First-principles data

## diffusion of the Si vacancy along the coincidence interface of Si-terminated CoSi2(111) with N-terminated WC-type TaN(0001), matched at 7:12 surface cells, rotated by 10.9°, TaN strained by -2.2% and -2.2%
GGA-PBEsol results
remark: the same calculation in r2SCAN missed its lab check; an idealized interface; a lower structure may exist; the clean interface may be only metastable
segregation energy from the same defect in bulk CoSi2 (negative if bound): -1.67 eV

## diffusion of the Si self-interstitial along the Σ11 (113)[1-10] symmetric tilt grain boundary in fluorite CoSi2
r²SCAN results
remark: not checked against measurements; the defect's lowest form includes an antisite, and might come apart
segregation energy from the same defect in bulk CoSi2 (negative if bound): -0.12 eV

## diffusion of the Co vacancy along the coincidence interface of Si-terminated CoSi2(111) with two sheets of graphene, matched at 3:7 surface cells, rotated by 10.9°, graphene strained by 0.1% and 0.1%
r²SCAN+rVV10 results
remark: the same calculation in r2SCAN missed its lab check; an idealized interface
segregation energy from the same defect in bulk CoSi2 (negative if bound): -0.41 eV

## diffusion of the Co vacancy along the coincidence interface of Si-terminated CoSi2(111) with Ru(0001), CSL-type match of 7:13 surface cells, in-plane rotation 5.2°, Ru strain 2% and 2%
RPBE results
remark: the same calculation in r2SCAN missed its lab check; an idealized interface
segregation energy from the same defect in bulk CoSi2 (negative if bound): -0.47 eV

## diffusion of the Co vacancy along the coincidence interface of Si-terminated CoSi2(111) with bcc Ta(110), CSL-type match of 5:8 surface cells, in-plane rotation 24.7°, Ta strain 0.5% and -1.5%
RPBE results
remark: the same calculation in r2SCAN missed its lab check; an idealized interface
segregation energy from the same defect in bulk CoSi2 (negative if bound): -1.03 eV

## diffusion of the Si vacancy along the coincidence interface of Si-terminated CoSi2(111) with Si-terminated 3C-SiC(111), coincidence-site match of 9:13 surface cells, θ = 13.9°, SiC strain 1.5%, 1.5%
RPBE results
remark: the same calculation in r2SCAN missed its lab check; an idealized interface
segregation energy from the same defect in bulk CoSi2 (negative if bound): -0.71 eV

## diffusion of the Co self-interstitial along the coincidence interface of Si-terminated CoSi2(111) with N-terminated wurtzite AlN(000-1), coincidence-site match of 9:13 surface cells, θ = 13.9°, AlN strain 0.7%, 0.7%
r²SCAN results
remark: this method missed its lab check; an idealized interface
segregation energy from the same defect in bulk CoSi2 (negative if bound): 0.20 eV